Computed values

With DFT (r2SCAN), we obtain for an O atom (bonded to 2 In and 1 Zn; 3.96 Å from the defect) at interstitial H (charge +1; as a hydroxyl; nearest metals Ga at 2.4 Å, Ga at 2.6 Å, In at 2.8 Å, In at 3.1 Å and Zn at 3.3 Å) in a-InGaZnO4 (low density, 5.24 g/cc) (remark: not checked against measurements; a learned potential made the glass; includes a lasting rearrangement of the glass; without the cell's charged background, about 0.2 eV higher per unit of positive charge; with the core hole its sign may differ) a ΔE_B(O 1s, initial state) with respect to the pristine-film O average of -0.09 eV and a defect-induced initial-state shift in the O 1s binding energy of the same atom of -0.10 eV.
With r2SCAN on PBEsol geometries, we obtain for aluminum atoms randomly occupying silicon lattice sites in orthorhombic TiSi2 (Fddd) (Si-site fraction 18%, overall site fraction 11.9/100) an estimated relative weight of Ti states in the Fermi-level PDOS of 84 %, an estimated relative weight of Si states in the Fermi-level PDOS of 13 % and an estimated relative weight of Al states in the Fermi-level PDOS of 3 %.